Calculated properties

compound & space group & system & theory & E_surf [J m⁻²] \\
\hline
tetragonal Ru-Co-Cu compound RuCo2Cu & I-4m2 & (100) slab, 7.0 Å thin film & GGA-PBEsol & 2.66 \\